Simulation summary

Formula; Symmetry; System; Functional; Remark; Result
polar orthorhombic (Pca21) HfO2; -; -2% biaxially strained (011) film, homogeneous polarization reversal, O ions traversing the metal planes, Pbcm path; PBEsol; "the same calculation in r2SCAN+rVV10 missed its lab check; real films switch at far lower fields"; "ideal coercive field from the steepest point of the switching energy profile, forward 18.1 MV/cm; intrinsic coercive field for backward switching, from the steepest slope of the energy path 18.1 MV/cm"
thermal ALD of Ru on Ru(0001) using Ru(MeCp)2 followed by H2O; -; doses: 10 Pa for 2 s then 100 Pa for 10 s, with 5 s purges; a mean-field microkinetic model on rev-vdW-DF2 (worse than guessing on published processes); "this model missed its lab check; the model has no sink for the precursor's carbon, so any that stays limits growth; no sign that the precursor is stable; rests on which adsorbates are assumed to crowd each other; the precursor may go on decomposing, so the real window may end far lower; the film may be impure"; ALD window upper limit (scan range 50–400 °C) 400 °C
amorphous Al2O3 with 7.2 OH per 100 Å² of surface; -; "bis(ethylbenzene)molybdenum adsorbed on a full inhibitor layer of butylphosphonic acid (bound by BuPO3H2 + OH* → PC4H10O3* + H2O; 5.4 per nm²), in-plane cell area 1.11 nm²"; r2SCAN+rVV10; "not checked against measurements; crowded by its periodic images; one patch of a glass that a learned potential made; the reference layer relaxed to a lower form; the slab has a lower form"; molecular adsorption energy (negative if bound) -0.78 eV
beta-Si3N4; P63/m; S on N's site, charge -2, spin 1/2, on the N site with 3 Si at a mean 1.74 Å, about C1 symmetry, nucleus: Si with 4 N at 1.69 to 1.75 Å, 5.46 Å from the atom with the most spin; PBEsol on HSE06 geometries; this charge is never the stable one; Voronoi spin population of the atom 0.006 electrons
an adlayer of hfac on Ir(111); -; 1.61 nm² cell, hfac: hexafluoroacetylacetonate; rev-vdW-DF2; -; "eΦ at an adsorbate coverage of 3.1 per nm² 6.09 eV; mean atoms-in-molecules (Bader) net charge per adsorbate at 3.1 per square nanometre -0.73 e"
amorphous ZrO2 on amorphous Al2O3; -; "Al atom (bonded to 5 O at 1.78 to 1.97 Å; 1.7 Å from the defect's centre; 3.0 Å into the amorphous Al2O3 from the interface) at an O vacancy (charge +2; 3.1 Å into the amorphous Al2O3 from the interface) in a stack"; PBEsol ΔSCF on HSE06 geometries; "atoms' shifts narrowly missed their lab check; one small model of the interface; includes a wider rearrangement of the stack; atoms move off their sites; the defect has rebonded away from its first site; the frozen core made Al's shifts 12% off in test molecules"; "Al 2p chemical shift relative to the same atom in the absence of the defect 1.04 eV; initial-state term of ΔE_B(Al 2p) relative to the same atom in the defect-free model 1.08 eV; core-hole screening contribution to the Al 2p shift with respect to the same atom in the absence of the defect -0.04 eV"
CoSi; P2_13, No. 198; C interstitial, lowest-energy site, C coordinated by 2 Si and 3 Co, C from CH4 with H2 as by-product; r2SCAN; not checked against measurements; "dissolution energy neglecting zero-point vibrations 5.76 eV; heat of solution with zero-point correction 5.22 eV"
He + W system (two neutral atoms in free space); -; for the lowest-energy unrestricted determinant found; scalar-relativistic MP2; unlike r2SCAN's; "twice the total spin projection (2S_z) at 0.6 Å 0.00; twice the total spin projection (2S_z) at 0.7 Å 0.00; twice the total spin projection (2S_z) at 0.8 Å 0.00; twice the total spin projection (2S_z) at 0.9 Å 0.00"
AlMe2Cl adsorbed on bare Cu(111); -; coverage 1.14 per nm², intact; rev-vdW-DF2; "the same calculation in r2SCAN+rVV10 missed its lab check; counts from the monomer, though the vapour can be largely dimers"; electronic adsorption energy ΔE_ads, exothermic negative -1.02 eV
Br in place of one Si atom 6.1 Å below the Si-terminated CoSi2(111) surface; -; -; rev-vdW-DF2; "this method missed its lab check on pure metals; the thin clean slab is slightly more stable with its upper planes slid"; energy to replace one silicon atom with bromine, referred to gaseous HBr less half a molecule of H2 and to solid silicon 3.05 eV
Pca2₁ Hf0.5Zr0.5O2 with 6.25% Ga on cation sites, compensated by vacancies on 1.56% of O sites; -; biaxially strained (0%) (111) film, single Hf15Zr15Ga2O63 SQS, coherent polarization reversal, O-crossing path through Pbcm (cation planes traversed); r2SCAN; "the same calculation in r2SCAN+rVV10 missed its lab check; real films switch at far lower fields"; "ideal coercive field from the steepest point of the switching energy profile, forward 16.9 MV/cm; intrinsic coercive field for backward switching, from the steepest slope of the energy path 16.1 MV/cm"
gaseous AlH2(OEt)⁻; -; doublet, anion of: ethoxodihydridoaluminium; ωB97X-D3(BJ); -; "center-to-ligand d_min(Al–H) 1.629 angstrom; longest Al–H distance from the central atom to a ligand 1.641 angstrom; Al–O distance 1.778 angstrom; θ(H–Al–H) 113 degrees; smallest H–Al–O bond angle 108 degrees; largest H–Al–O bond angle 109 degrees"
NiB; Cmcm; r2SCAN structure, axes a < c < b; LAK; -; areal ballistic conductance for transport normal to the (111) plane 0.672 ×10¹⁵ S/m²
gas-phase ligand exchange Ir(MeCp)(chd) + AlCl3 → Ir(chd)Cl + Al(MeCp)Cl2; -; chd: 1,3-cyclohexadiene; PBE0-D3(BJ)//ωB97X-D3(BJ); not checked against measurements; enthalpy change of the reaction at 298 K 144.1 kJ mol⁻¹
CH2CCH(ads) on IrAl(110) with Al/Ir termination; -; -; optB88-vdW//rev-vdW-DF2; the same calculation in rev-vdW-DF2 missed its lab check; formation energy referenced to gas-phase CH4 and H2 2.93 eV
Mg_Ti defect 4.5 Å below the Ti(0001) surface; -; -; RPBE on rescaled rev-vdW-DF2 geometries; "the same calculation in rev-vdW-DF2 missed its lab check on pure metals; magnetic, but relaxed without spin"; ΔE_sub (Mg from Mg(s), Ti to Ti(s)) 0.41 eV
an isolated pair of neutral O and Ca atoms; -; lowest electronic state found, relative to the separate atoms; scalar-relativistic ωB97M-V; not checked against measurements; "interaction energy at a separation of 0.1 Å 11715.6 eV; interaction energy at a separation of 0.125 Å 8218.5 eV; interaction energy at a separation of 0.15 Å 6052.4 eV; interaction energy at a separation of 0.2 Å 3553.9 eV; interaction energy at a separation of 0.25 Å 2228.6 eV; interaction energy at a separation of 0.3 Å 1477.7 eV"
4H-SiC; P6_3mc, No. 186; N interstitial, 4H polytype, charge 0, spin 1/2, about Cs symmetry, nucleus: C with 1 N at 1.37 Å and 2 Si at 1.79 Å, with the most spin; r2SCAN on HSE06 geometries; in a test radical the isotropic part was over 25% off the all-electron value; "isotropic HFCC for ¹³C 114 MHz; axial component b of the carbon-13 hyperfine tensor (A∥ = a + 2b) 66.7 MHz"
gaseous Sr(C5Me5); -; name: (pentamethylcyclopentadienyl)strontium; ωB97X-D3(BJ); -; distance from the strontium centre to a ligand carbon atom 2.722 angstrom
amorphous InGaZnO4 with 6.9 OH per nm²; -; "surface O atom (bonded to Zn and Ga, and to O of the adsorbate; 0.6 Å below the adsorbate-free surface's top heavy atom) beside intact adsorbed O3, coverage 0.86 per nm²"; r2SCAN ΔSCF on r2SCAN+rVV10 geometries; "its lab check passed, but had no case like this; one small patch, and a learned potential made the glass; the surface is metastable, as it has a lower form; a bond of the surface opens"; O 1s BE shift from the substrate line (initial-state part only) 1.95 eV
adlayer of MoCp on Si-terminated hexagonal MoSi2(10-11); -; slab cell with a surface area of 1.78 nm²; r2SCAN+rVV10//rev-vdW-DF2; "not checked against measurements; at best metastable in rev-vdW-DF2; lies above a mixture of thinner and denser layers in rev-vdW-DF2; may be too high, as it was run without spin"; adlayer formation energy per adsorbate at 2.2/nm², with bulk Mo, gaseous CH4 and gaseous H2 as reference states 4.99 eV
the reaction Ir(MeCp)(chd)(g) → Ir(s) + 33/4 C(s) + 15/4 CH4(g); -; chd: 1,3-cyclohexadiene; optB88-vdW//rev-vdW-DF2; this method missed its lab check, putting depositions too far uphill; "E_elec(products) − E_elec(reactants) -5.64 eV; Δ_rG at 200 °C, p_i = 1 bar for every gas -7.41 eV; Δ_rG at 300 °C, p_i = 1 bar for every gas -7.74 eV; Δ_rG at 400 °C, p_i = 1 bar for every gas -8.06 eV"
the reaction BH3* → BH2* + H* on Mo(110) precovered with 10.7 F per nm²; -; 1.12 nm² cell; rev-vdW-DF2; "not checked against measurements; the layer rearranges into a higher form than its reference, and a lower one may exist; the layer has a lower arrangement that the search missed"; surface reaction energy ΔE, each adsorbate in its own cell -0.31 eV
GaN(0001)–Al2O3 interface structure; -; "N atom (bonded to 1 Al at 1.83 Å and 3 Ga at 1.93 to 1.96 Å; 1.1 Å into the GaN from the interface at the N face (000-1) of GaN) in a stack"; PBEsol ΔSCF on HSE06 geometries; "atoms' shifts narrowly missed their lab check; one small model of the interface; the glass has partly ordered"; "N 1s binding energy shift relative to the average inside the GaN layer -0.05 eV; initial-state ΔBE(N 1s) vs. mean line in the GaN interior -0.34 eV; final-state contribution to the N 1s core-level shift relative to the mean line inside the GaN 0.29 eV"